{"compound": "Sn3GeO8", "space_group": "P21/c", "method": "r2SCAN", "shear modulus [GPa]": 107, "Young's modulus [GPa]": 275}
{"compound": "LiHg2Cd8RuS12", "space_group": "P1", "method": "r2SCAN+rVV10", "shear modulus [GPa]": 14, "Young's modulus [GPa]": 39}
{"compound": "ScHf3C4", "space_group": "R-3m", "method": "r2SCAN", "shear modulus [GPa]": 156, "Young's modulus [GPa]": 377}
{"compound": "TlTaF8", "space_group": "P-1", "method": "r2SCAN+rVV10", "shear modulus [GPa]": 14, "Young's modulus [GPa]": 35}